When a neutral Al-on-Ti antisite defect (Al_Ti) (site 2 of 2) in Ti4GaAlN2 in P-6m2, No. 187 (supercell of 32 atoms) is calculated with DFT-LDA, the density of states within about 0.4 eV of the Fermi level is 0.427 states/eV per atom.
When HfPd5Cu2 in C2/m is calculated with HSE06 hybrid DFT, the density of states within about 0.4 eV of the Fermi level is 0.205 states/eV per atom.
When ZrTa2Pt2Se10 in P-3m1, No. 164 is calculated with r2SCAN+D3(BJ), the density of states within about 0.4 eV of the Fermi level is 0.277 states/eV per atom.
When Hf replacing Ta (Hf_Ta) in TaCo5 in Cmmm, No. 65 (1-in-6 replacement) is calculated with DFT (PBEsol), the density of states within about 0.4 eV of the Fermi level is 1.097 states/eV per atom, the spin polarisation near the Fermi level is -34.35 %, the net spin moment of the cell is 28.91 μB and the largest spin moment on one atom is 1.296 μB.